{"formula": "trigonal RuCoPbO₆ (ruthenium cobalt lead oxide)", "sg": "P3̄1c", "xc": "MACE-MPA-0 (machine-learned potential)", "bulk modulus [GPa]": 83}
{"formula": "rhombohedral Ge1 Sc2 Se2 Te2", "sg": "R3̄m", "xc": "DFT-LDA", "density of electronic states g(E) within roughly 0.2 eV on either side of the Fermi level [states/eV per atom]": 0.836}